Calculated properties

Crystal; Symmetry; Case; Method; Remark; Computed largest E_g near the Fermi energy [eV]; Computed E_LUMO − E_HOMO [eV]; measured
orthorhombic SnGe₂N₄; Imma, orthorhombic; neutral tin-on-germanium antisite (6-fold site), 28 atoms/cell; HSE06; -; 1.859; 1.859; -
wurtzite CdS; P6₃mc, hexagonal; -; HSE06; -; 2.275; 2.275; band gap 2.42 eV (wurtzite, at Γ)
rhombohedral ZnSiO₃; R32, rhombohedral; neutral silicon vacancy, 40 atoms/cell; PBEsol+D3; doubtful: the moment doesn't fit the electron count, so bands are partly filled on this k-mesh; 3.639; 0.000; -
orthorhombic SiS₂; Ibam, orthorhombic; -; r2SCAN+D3(BJ); -; 3.135; 3.135; -